First-principles data

[GGA-PBEsol] tetragonal W2VGe3Si3 (space group I4mm), Ge-site Al (Al_Ge) (next to 1 Ge, 4 Si, 1 V and 4 W), 1 in every 12 substituted: D(E) averaged from about 0.4 eV below to about 0.4 eV above EF = 0.298 states/eV per atom
[GGA-PBEsol] tetragonal PtIr3 (space group P4/mmm), Pt-site Pd (Pd_Pt), 1 in every 8 substituted: D(E) averaged from about 0.4 eV below to about 0.4 eV above EF = 1.044 states/eV per atom
[GGA-PBEsol] orthorhombic RuLiO3 (space group Pnma): D(E) averaged from about 0.4 eV below to about 0.4 eV above EF = 0.649 states/eV per atom
[GGA-PBEsol] rhombohedral Y8CP3S4 (space group R-3m), neutral native Y interstitial (Y_i), 32-atom simulation cell: D(E) averaged from about 0.4 eV below to about 0.4 eV above EF = 0.356 states/eV per atom
[HSE] cubic Pt4LaCa (space group F-43m), Pt-site Ni (Ni_Pt), 1 in every 16 substituted: D(E) averaged from about 0.4 eV below to about 0.4 eV above EF = 0.514 states/eV per atom
[r²SCAN] PtCoSe4, neutral Se antisite on the Co site (Se_Co) in a sheet, 36-atom simulation cell: D(E) averaged from about 0.4 eV below to about 0.4 eV above EF = 0.582 states/eV per atom
[r²SCAN] ikunolite (Bi4S3) (space group R-3m), P substituting for S (6-fold site), 1 in 12: D(E) averaged from about 0.4 eV below to about 0.4 eV above EF = 0.150 states/eV per atom
[rMS-RPBEl] TaPd3 (space group P21/m), Cu substituting for Pd (site 4 of 4), 1 in 24: D(E) averaged from about 0.4 eV below to about 0.4 eV above EF = 0.427 states/eV per atom
[DFT-LDA] Y4TeSe2 (space group R-3m), P substituting for Se, 25% P: D(E) averaged from about 0.4 eV below to about 0.4 eV above EF = 0.664 states/eV per atom
[GGA-PBEsol] CdTi2C MAX phase, neutral Ti vacancy (V_Ti), 32-atom simulation cell: D(E) averaged from about 0.4 eV below to about 0.4 eV above EF = 0.692 states/eV per atom
[r²SCAN+SOC] La3Bi2Te (space group Immm), neutral Te interstitial, 30-atom cell: D(E) averaged from about 0.4 eV below to about 0.4 eV above EF = 0.340 states/eV per atom
[MS0] Hf6RhSn2 (space group P-62m), neutral Sn-on-Hf antisite (13-fold site), 27-atom cell: D(E) averaged from about 0.4 eV below to about 0.4 eV above EF = 0.759 states/eV per atom
[HSE] tetragonal Cr4Mo5 (space group I4/mmm), Mo-site W (W_Mo) (14-fold site), with 10% tungsten: D(E) averaged from about 0.4 eV below to about 0.4 eV above EF = 0.467 states/eV per atom
[MS1] hexagonal Ga4Au6Sr (space group P-6m2): D(E) averaged from about 0.4 eV below to about 0.4 eV above EF = 0.324 states/eV per atom
[r²SCAN+rVV10] monoclinic Ta2Ti2Ge3Si5 (space group C2), Si-site In (In_Si) (next to 4 Ge, 5 Si, 3 Ta and 2 Ti), 1 in every 10 substituted: D(E) averaged from about 0.4 eV below to about 0.4 eV above EF = 0.279 states/eV per atom
[vdW-DF2] rhombohedral AgPd2La3 (space group R-3c): D(E) averaged from about 0.4 eV below to about 0.4 eV above EF = 0.937 states/eV per atom
[r²SCAN] tetragonal NiPd2Pt2Co3 (space group P-4m2): D(E) averaged from about 0.4 eV below to about 0.4 eV above EF = 0.874 states/eV per atom, degree of spin polarisation around EF = -67.93 %, highest spin magnetic moment among all atomic sites = 2.229 Bohr magnetons
[vdW-DF3-opt1] monoclinic PtHfSi (space group P2_1/m), neutral native Pt interstitial (Pt_i), 36-atom simulation cell: D(E) averaged from about 0.4 eV below to about 0.4 eV above EF = 0.350 states/eV per atom
[DFT-LDA] hexagonal ZnCuBa2 (space group P6_3/mmc), Cu-site Cd (Cd_Cu), 1 in every 8 substituted: D(E) averaged from about 0.4 eV below to about 0.4 eV above EF = 0.669 states/eV per atom
[GGA-PBEsol] rhombohedral Sc4SeS2 (space group R-3m), neutral S vacancy (V_S), 28-atom simulation cell: D(E) averaged from about 0.4 eV below to about 0.4 eV above EF = 0.673 states/eV per atom
[GGA-PBEsol] tetragonal CuCd3Ca4O8 (space group I4/mmm): D(E) averaged from about 0.4 eV below to about 0.4 eV above EF = 0.174 states/eV per atom
[optPBE-vdW] tetragonal Sn2Ta (space group I4/mcm), neutral Sn antisite on the Ta site (Sn_Ta), 24-atom simulation cell: D(E) averaged from about 0.4 eV below to about 0.4 eV above EF = 0.572 states/eV per atom
[HSE] tetragonal Pt9Ti2Ge (space group P4/mmm), neutral Pt vacancy (V_Pt) (site 3 of 4), 24-atom simulation cell (remark: doubtful: the average over energy may be far from the value at the Fermi level itself, and can even change the other way): D(E) averaged from about 0.4 eV below to about 0.4 eV above EF = 0.244 states/eV per atom
[GGA-PBEsol] monoclinic MnZnSnCuSe4 (space group C2): D(E) averaged from about 0.4 eV below to about 0.4 eV above EF = 0.237 states/eV per atom, degree of spin polarisation around EF = -2.64 %, highest spin magnetic moment among all atomic sites = 3.968 Bohr magnetons
[r²SCAN+SOC] orthorhombic Sc3Se (space group Pnma): D(E) averaged from about 0.4 eV below to about 0.4 eV above EF = 0.930 states/eV per atom
[r²SCAN+rVV10+SOC] A15 SnNb3 (space group Pm-3n), Sn-site Ge (Ge_Sn), 1 in every 8 substituted: D(E) averaged from about 0.4 eV below to about 0.4 eV above EF = 1.065 states/eV per atom
[HSE] tetragonal RhIrW2 (space group I4/mmm), neutral W antisite on the Rh site (W_Rh), 32-atom simulation cell: D(E) averaged from about 0.4 eV below to about 0.4 eV above EF = 0.417 states/eV per atom
[r²SCAN+rVV10] L12 Ni3Pt, Ni-site Fe (Fe_Ni), 1 in every 24 substituted: D(E) averaged from about 0.4 eV below to about 0.4 eV above EF = 1.065 states/eV per atom, degree of spin polarisation around EF = -70.69 %, net μ_spin per cell = 25.4 Bohr magnetons, highest spin magnetic moment among all atomic sites = 3.282 Bohr magnetons
[r²SCAN+SOC] trigonal Sn2LaBa3O9 (space group P-3m1), Sn-site Ga (Ga_Sn), 1 in every 4 substituted: D(E) averaged from about 0.4 eV below to about 0.4 eV above EF = 0.709 states/eV per atom
[HSE] monoclinic AlIn3N3As (space group Pm), neutral In antisite on the As site (In_As), 32-atom simulation cell: D(E) averaged from about 0.4 eV below to about 0.4 eV above EF = 0.032 states/eV per atom
[r²SCAN] ScZnGe (space group P63/mmc): D(E) averaged from about 0.4 eV below to about 0.4 eV above EF = 0.210 states/eV per atom
[GGA-PBEsol] tetragonal AlAu3Pd4 (space group I4/mmm), neutral Au vacancy (V_Au) (next to 4 Al and 8 Pd), 32-atom simulation cell: D(E) averaged from about 0.4 eV below to about 0.4 eV above EF = 0.426 states/eV per atom